DFT results

crystal & system & functional & remark & result \\
\hline
surface step C$_{2}$H$_{5}$* + O* → C$_{2}$H$_{4}$* + OH* on the (10$\bar{1}$1) face of ruthenium & - & rev-vdW-DF2 & not checked against measurements & reaction energy (each species adsorbed separately) 0.11 eV \\
clean molybdenum (110) surface & reaction InMe3 → InMe2* + Me* (InMe3 = trimethylindium) at a full inhibitor layer of aniline (bound by aniline → C6H6N* + ½ H2; 2.6 per nm²), less one molecule per cell,, surface cell area 1.54 nm² & rev-vdW-DF2//r2SCAN+rVV10 & not checked against measurements; other bonds change too & reaction energy (from the separated reactants to the adsorbed products) -3.17 eV \\
CH$_{2}$C(N)CHO* → CH$_{2}$C(N)CO* + H* on Cu(111) & - & optB88-vdW//rev-vdW-DF2 & not checked against measurements & reaction energy (each species adsorbed separately) 0.95 eV \\
amorphous SiO$_{2}$ with a methylated surface, used as a model of SiOCH, having 2.8 Si-CH$_{3}$ and 1.4 OH per square nanometer & reaction [C2H3O2]* + RuCp2 → C5H5* + [C2H3O2]Ru(C5H5) (RuCp2 = bis(cyclopentadienyl)ruthenium) at a full inhibitor layer of acetic acid (bound by AcOH + OH* → C2H3O2* + H2O; 0.7 per nm²), surface cell area 1.45 nm² & rev-vdW-DF2//r2SCAN+rVV10 & not checked against measurements; one patch of a glass that a learned potential made; the by-product is still bonded; the slab may have a lower form & reaction energy (from the separated reactants to an intermediate that still holds the by-product) 1.97 eV \\
the reaction cyclo[CCCH(O)CHCHCH]* → CHCHCHCCCHO* on Ir(211) & - & RPBE//rev-vdW-DF2 & not checked against measurements & reaction energy (each species adsorbed separately) -0.67 eV \\